{"compound": "Fe1 Hf1 Ru1 Sc1", "space_group": "F-43m, cubic", "method": "DFT-PBEsol", "elastic constant C44 [GPa]": 64.84, "Poisson's ratio (Hill average)": 0.302, "longitudinal speed of sound in a polycrystal [km/s]": 5.207, "transverse speed of sound in a polycrystal [km/s]": 2.773, "elastic Debye temperature [K]": 370.4}
{"compound": "body-centered cubic Rb", "measured": "C44 1.7 GPa (bcc, 298 K), Poisson's ratio 0.3 (bcc, 298 K)", "method": "DFT-PBEsol", "elastic constant C44 [GPa]": 2.04, "Poisson's ratio (Hill average)": 0.357}
{"compound": "Bi2 Ir1", "space_group": "Fm-3m, cubic", "method": "DFT-r2SCAN", "elastic constant C44 [GPa]": 25.01, "Poisson's ratio (Hill average)": 0.357, "longitudinal speed of sound in a polycrystal [km/s]": 3.389, "transverse speed of sound in a polycrystal [km/s]": 1.598, "elastic Debye temperature [K]": 182.9}
{"compound": "Al5 Ir1 La1", "space_group": "P4/mmm, tetragonal", "method": "PET-OMAD-S (machine-learned potential)", "elastic constant C44 [GPa]": 63.53, "Poisson's ratio (Hill average)": 0.232, "longitudinal speed of sound in a polycrystal [km/s]": 5.530, "transverse speed of sound in a polycrystal [km/s]": 3.265, "elastic Debye temperature [K]": 404.4}